Sc2IrCu (space group P4/mmm) by r2SCAN meta-GGA → absolute value of the nuclear quadrupole coupling constant of iridium 62.0 MHz, highest NQR transition frequency for Ir 31.0 MHz
rhombohedral perovskite LAO, (Ca_La + N_O) complex by HSE06 hybrid DFT (remark: Ca_La–N_O(+5) may not be converged) → ε(5+/4+) − Ev 0.11 eV, Ec − ε(5+/4+) 5.36 eV